Bi2NiS5 in P2/m
functional: r2SCAN+rVV10
ρ: 5.75 g/cm³
energy relative to the most stable decomposition products: 99 meV atom⁻¹
cohesive energy: 3.53 eV per atom
electronic DOS g(E_F): 0.03 per eV per atom

orthorhombic GaLa2P in Cmcm
functional: r2SCANh
ρ: 5.48 g/cm³
energy relative to the most stable decomposition products: 13 meV atom⁻¹

monoclinic K2AsSe3 in C2/m
functional: r2SCAN+rVV10
ρ: 3.21 g/cm³
energy relative to the most stable decomposition products: 36 meV atom⁻¹
cohesive energy: 3.02 eV per atom

orthorhombic Zr2MnO5 in Cmcm
functional: r2SCAN+U
ρ: 4.71 g/cm³
energy relative to the most stable decomposition products: 41 meV atom⁻¹

tetragonal Ta2Sc2N in I4_122
functional: DFT (r2SCAN)
ρ: 8.96 g/cm³
energy relative to the most stable decomposition products: 442 meV atom⁻¹
cohesive energy: 6.19 eV per atom
electronic DOS g(E_F): 0.73 per eV per atom

orthorhombic W2ZrB4 in Immm
functional: DFT (r2SCAN)
ρ: 11.63 g/cm³
energy relative to the most stable decomposition products: 55 meV atom⁻¹
cohesive energy: 7.23 eV per atom
electronic DOS g(E_F): 0.28 per eV per atom

cubic Zn3Co3Ge4 in Im-3m
functional: DFT (r2SCAN)
ρ: 7.67 g/cm³
cohesive energy: 3.34 eV per atom
electronic DOS g(E_F): 0.279 per eV per atom

rhombohedral Cu2Ni15Sr2 in R-3m
functional: DFT (r2SCAN)
ρ: 8.01 g/cm³
energy relative to the most stable decomposition products: 44 meV atom⁻¹
cohesive energy: 4.25 eV per atom
electronic DOS g(E_F): 0.97 per eV per atom

monoclinic IrCuO3 in P2/m
functional: DFT (r2SCAN)
ρ: 9.16 g/cm³
energy relative to the most stable decomposition products: 58 meV atom⁻¹
cohesive energy: 4.73 eV per atom
electronic DOS g(E_F): 0.30 per eV per atom

tetragonal Sc2PbO2 in I4/mmm
functional: DFT (r2SCAN)
ρ: 6.26 g/cm³
energy relative to the most stable decomposition products: 33 meV atom⁻¹
cohesive energy: 5.99 eV per atom
electronic DOS g(E_F): 0.18 per eV per atom

monoclinic Mg2K2TeO6 in C2/m
functional: DFT (r2SCAN)
ρ: 3.83 g/cm³
energy relative to the most stable decomposition products: -31 meV atom⁻¹
cohesive energy: 4.33 eV per atom

tetragonal Nb7Ta8CrS8 in P4mm
functional: r2SCAN+rVV10
ρ: 9.80 g/cm³
cohesive energy: 6.68 eV per atom
electronic DOS g(E_F): 0.479 per eV per atom

cubic MnTi6Sb in Pm-3
functional: DFT (PBEsol)
ρ: 5.98 g/cm³
energy relative to the most stable decomposition products: 97 meV atom⁻¹
electronic DOS g(E_F): 1.44 per eV per atom

monoclinic SiO in P2_1
functional: DFT (r2SCAN)
ρ: 2.45 g/cm³
energy relative to the most stable decomposition products: 84 meV atom⁻¹
cohesive energy: 5.94 eV per atom
experiment: SiO (phase not stated): density = 2.1 g/cm³

tetragonal Rh3CoO6 in I4_1/amd
functional: r2SCAN+U
ρ: 6.57 g/cm³
energy relative to the most stable decomposition products: 55 meV atom⁻¹
electronic DOS g(E_F): 0.37 per eV per atom

orthorhombic Si2CO2 in Cmc2_1
functional: r2SCAN+rVV10
ρ: 2.95 g/cm³
energy relative to the most stable decomposition products: 164 meV atom⁻¹
cohesive energy: 6.41 eV per atom

monoclinic Al2SiO5 in C2/c
functional: DFT (r2SCAN)
ρ: 3.72 g/cm³
energy relative to the most stable decomposition products: 253 meV atom⁻¹
cohesive energy: 6.21 eV per atom
experiment: Al2SiO5 (andalusite, Pnnm): density = 3.145 g/cm³ (single crystal, 298 K)

rhombohedral AlGaCo3FeTiSc in R3m
functional: DFT (r2SCAN)
ρ: 6.74 g/cm³
energy relative to the most stable decomposition products: 138 meV atom⁻¹
cohesive energy: 4.64 eV per atom
electronic DOS g(E_F): 0.30 per eV per atom

tetragonal BeGe2P2 in P-4
functional: r2SCAN+rVV10
ρ: 3.91 g/cm³
energy relative to the most stable decomposition products: 27 meV atom⁻¹
cohesive energy: 4.07 eV per atom

monoclinic W4YB in Cm
functional: DFT (r2SCAN)
ρ: 14.28 g/cm³
energy relative to the most stable decomposition products: 70 meV atom⁻¹
cohesive energy: 7.13 eV per atom
electronic DOS g(E_F): 0.44 per eV per atom

orthorhombic Mo5N4 in Pmn2_1, NSP calculation
functional: DFT (r2SCAN)
ρ: 9.21 g/cm³
cohesive energy: 5.72 eV per atom
electronic DOS g(E_F): 0.308 per eV per atom

monoclinic HgCuSbSe3 in Cc
functional: r2SCAN+rVV10
ρ: 7.09 g/cm³
energy relative to the most stable decomposition products: 46 meV atom⁻¹
cohesive energy: 2.83 eV per atom

Nb4C3N in R-3m
functional: DFT (r2SCAN)
ρ: 7.89 g/cm³
cohesive energy: 7.47 eV per atom
electronic DOS g(E_F): 0.269 per eV per atom

InSnBSe5 in P-1
functional: r2SCAN+rVV10
ρ: 5.00 g/cm³
energy relative to the most stable decomposition products: 54 meV atom⁻¹
cohesive energy: 3.62 eV per atom

tetragonal Cu4SO4Se in P4/n
functional: r2SCAN+rVV10
ρ: 5.27 g/cm³
energy relative to the most stable decomposition products: 88 meV atom⁻¹
cohesive energy: 4.09 eV per atom

Ru4C in P63/mmc
functional: DFT (r2SCAN)
ρ: 11.50 g/cm³
energy relative to the most stable decomposition products: 184 meV atom⁻¹
cohesive energy: 6.38 eV per atom
electronic DOS g(E_F): 0.65 per eV per atom

trigonal InNiBaO4 in P31c
functional: r2SCAN+U
ρ: 6.76 g/cm³
energy relative to the most stable decomposition products: 57 meV atom⁻¹
electronic DOS g(E_F): 0.13 per eV per atom

GeTaWS7 in P-1
functional: r2SCAN+rVV10
ρ: 5.10 g/cm³
energy relative to the most stable decomposition products: 61 meV atom⁻¹
cohesive energy: 4.95 eV per atom
electronic DOS g(E_F): 0.22 per eV per atom

hexagonal Al12SrO19 in P6_3/mmc
functional: DFT (r2SCAN)
ρ: 4.03 g/cm³
energy relative to the most stable decomposition products: -5 meV atom⁻¹
cohesive energy: 6.41 eV per atom

monoclinic NbPtLaO6 in P2_1/c
functional: DFT (r2SCAN)
ρ: 7.46 g/cm³
energy relative to the most stable decomposition products: 106 meV atom⁻¹
cohesive energy: 6.06 eV per atom

tetragonal Nb4Si3 in I4/mcm
functional: DFT (r2SCAN)
ρ: 6.21 g/cm³
energy relative to the most stable decomposition products: 321 meV atom⁻¹
cohesive energy: 6.06 eV per atom
electronic DOS g(E_F): 0.49 per eV per atom

triclinic GeSe3 in P1
functional: r2SCAN+rVV10
ρ: 4.71 g/cm³
energy relative to the most stable decomposition products: 19 meV atom⁻¹
cohesive energy: 3.25 eV per atom
experiment: Ge0.25Se0.75 (alloy, amorphous): density = 4.35 g/cm³